Computed values

crystal; symmetry; functional; result; experimental value
PtZnAl2; Cmcm; DFT-r2SCAN; "mean Pt Bader volume 29.4 Å^3; mean Zn Bader volume 13.9 Å^3; mean Al Bader volume 9.5 Å^3"; -
IrFe4Cr; F-43m; DFT-r2SCAN; "reflectance dip wavelength 540 nm; reflectance R(λ_dip) 53 %"; -
Zn5Mg6; C2/m; DFT-r2SCAN; "free-carrier plasma frequency 6.25 eV; square root of the mean-square Fermi velocity 9.58 ×10⁵ m/s; ρ·λ 12.7 ×10⁻¹⁶ Ω m²; minimum plasma energy ħω_p 5.97 eV; ħω_p (max) 6.41 eV; ρ_0λ along the best axis 12.3 ×10⁻¹⁶ Ω m²"; -
FePd7Cu4; P-3m1; r2SCAN + spin-orbit coupling; "magnetic anisotropy constant K -0.36 MJ/m³; magnetocrystalline anisotropy (MCA) -0.37 meV per magnetic atom"; -
C4HN7O3; P2_1/c; r2SCAN+rVV10; "hole effective mass along [010] 3.2 mₑ; valence-band hole effective mass at an angle of 27° to the reciprocal axis a* 15 mₑ"; -
monoclinic dicopper tin trisulfide; -; DFT-r2SCAN; "shear modulus μ 29.5 GPa; Young modulus 78.1 GPa; Poisson's coefficient ν 0.33; crystallographic density D_x 4.74 g cm⁻³; bulk modulus −V(∂P/∂V) 74.7 GPa; universal anisotropy factor A_U 0.92"; density = 4.708 g/cm³ (monoclinic, X-ray density)
ScZrAg2; P4mm; DFT-r2SCAN; "mean Sc Bader volume 12.8 Å^3; mean Zr Bader volume 22.8 Å^3; mean Ag Bader volume 22.1 Å^3"; -
ponomarevite (Cu4K4OCl10); -; DFT-r2SCAN; net magnetic moment μ 0.00 μB/atom; -